SnSeTe (P-3m1, trigonal), -1.5% biaxial strain in the (0001) plane | HSE06 | density of states within about 0.2 eV of the Fermi energy 0.345 states/eV per atom
KNaLi2Be4SbP3 (Cm, monoclinic) | PET-OMAD-S (machine-learned potential) | compression modulus 47 GPa
LiAgZnSiSe3Te (P1, triclinic) | PBEsol (remark: doubtful) | directional harmonic mean hole mass ⟨1/m_h*⟩⁻¹ 0.634 mₑ
Cd2SnSe2Te (C2/m) | r2SCAN | density of states within about 0.4 eV of the Fermi energy 0.146 states/eV per atom | highest Gamma-point phonon wavenumber of the calculated cell 153.0 cm^-1
Ga3P2As (P3m1, trigonal), -3% biaxial strain in the (0001) plane | PBEsol | strain energy per atom 24.16 meV atom⁻¹ | mean in-plane stress (negative in compression) -6.179 GPa
CV2 (P-3m1, trigonal) | r2SCAN (remark: doubtful) | mean Fermi velocity ⟨v_F⟩ 2.316 10⁵ m/s
Ga3AlN3As (P3m1, trigonal) | LDA | E_form -0.53 eV per atom
PdIn6 (P4/mmm) | BEEF-vdW | E_form -0.11 eV per atom
Sr4Sn2SiGe3 (Cm) | PET-OMat-S (machine-learned potential) | G_H 22.70 GPa | Young's modulus E in the Hill approximation 56.53 GPa | highest Gamma-point phonon wavenumber of the calculated cell 293.5 cm^-1 | excess enthalpy over a mechanical mixture of Cmmm Sr2SnGe2 and Cmmm Sr2SnSi2 2.869 meV atom⁻¹ | ν_VRH 0.245 | speed of sound (longitudinal, polycrystalline) 3.719 km/s
LiSrP (lithium strontium phosphide) (P6_3/mmc, hexagonal) | r2SCAN | E_form -1.16 eV per atom
IrSb2 (iridium antimonide) (Fm-3m, cubic) | r2SCAN | density of states within about 0.2 eV of the Fermi energy 0.454 states/eV per atom | mean Fermi velocity ⟨v_F⟩ 7.245 10⁵ m/s | ħω_p (directional average) 5.637 eV | direction-averaged resistivity scaling figure of merit (ρ_0λ) 12.75 10⁻¹⁶ Ω m²
HfAg2In intermetallic (P2/m, monoclinic) | r2SCAN (remark: doubtful) | calculated bandgap energy 0.00 eV
MgCd3S4 (P3m1), +1.5% uniaxial strain along [0001] | PBEsol+D3(BJ) | strain energy per atom 0.878 meV atom⁻¹ | longitudinal stress in uniaxial tension (+) or compression (−) 0.859 GPa
W2Mo3N5 (tungsten molybdenum nitride) (P-6m2, hexagonal) | TM | density of states within about 0.2 eV of the Fermi energy 0.568 states/eV per atom
Sc4HfTiIn6 intermetallic (I4/mmm, tetragonal) | PBEsol (remark: doubtful: the cells may be in different spin or electronic states, so their differences needn't come from the stated change) | highest Gamma-point phonon wavenumber of the calculated cell 250.0 cm^-1 | excess enthalpy over a mechanical mixture of P4/mmm Sc2HfIn3 and P4/mmm Sc2TiIn3 -0.166 meV atom⁻¹
CaLa (P4/nmm) | revTPSS | V/N 38.7 Å³ per atom